{"formula": "LaRuRhAs2", "sg": "I-4m2", "case": "at the lattice parameters of CaRuRhAs2", "xc": "r²SCAN", "calculated bandgap [eV]": 0.0}
{"formula": "TiRhNi2", "sg": "I4/mmm", "xc": "SCAN+rVV10", "DOS near E_F (about ±0.2 eV) [states/eV per atom]": 0.596, "mean Fermi speed [10⁵ m/s]": 2.726, "spin polarization around the Fermi energy [%]": -44.27, "maximum site-projected spin moment [Bohr magnetons]": 0.491}
{"formula": "HfPd", "sg": "P4/nmm", "xc": "PET-OMat-S (machine-learned potential)", "remark": "without LO-TO splitting", "highest-frequency Γ mode without LO–TO splitting [cm-1]": 146}
{"formula": "BiTeS", "sg": "C2/m", "case": "+2.4% [010] uniaxial strain", "xc": "PBEsol", "remark": "doubtful", "maximum first-shell bond length around sulfur [Å]": 2.992}